Computed values

compound	theory	remark	result
surface reaction SiI2_ads → SiI_ads + I_ads on single-crystal Mo(111)	r2SCAN+rVV10//rev-vdW-DF2	the same calculation in rev-vdW-DF2 missed its lab check; the path may rise further; only an estimate, as no saddle converged; a reactant or product has no intact minimum; further bonds break past the saddle	forward activation barrier from the adsorbed reactant 0.00 eV; energy of the activated complex relative to the reactant in the gas phase -4.55 eV
surface reaction Ru(C2H5)Cl3_ads → Ru(C2H4)Cl3_ads + H_ads on single-crystal Ru(0001)	RPBE//rev-vdW-DF2	-	forward activation barrier from the adsorbed reactant 0.89 eV